monoclinic germanium ditelluride (GeTe$_{2}$) (space group P2$_{1}$/c) by r²SCAN+D3(BJ) → average volume per atom 33.3 Å³ per atom
Mn4Ir3PtSn4 (space group P-43m), spins tetrahedral by DFT (PBEsol) → magnetization M 0.00 μ_B/atom
tetragonal Co$_{3}$Pd$_{5}$ (space group P4/mmm), +3% biaxial strain in the (001) plane by DFT (r2SCAN) → magnetization M 0.98 μ_B/atom
Zn2Ge2PAs3 (space group C2) by DFT (r2SCAN) → average Zn-site bond length (4 nearest neighbors) 2.428 angstrom
monoclinic LiP$_{3}$O$_{8}$ (space group C2/m) by DD-r²SCANH → computed E$_{g}$^dir 9.261 eV, median optical excitation energy 18.01 eV
trigonal ordered Rb$_{0.5}$K$_{0.5}$PbBi (space group P3m1) by PET-MAD-S 1.6 (machine-learned potential) → VRH shear modulus G 9.99 GPa, Hill Young's modulus E$_{H}$ 25.24 GPa, stiffness matrix element C11 30.65 GPa, stiffness matrix element C12 12.78 GPa, stiffness matrix element C13 12.49 GPa, stiffness matrix element C33 24.45 GPa
tetragonal Na$_{2}$MgGeS$_{4}$ (space group I-42m) by hybrid DFT (HSE06) → electron effective mass m* 0.56 mₑ
hexagonal lutetium iodide (LuI$_{3}$) (space group P6$_{3}$/m), +3.6% shear strain between [0001] and [11-20] by PBEsol+D3(BJ) (remark: doubtful: the differences between the cells may be largely numerical noise or rounding) → electron effective mass m* 0.73 mₑ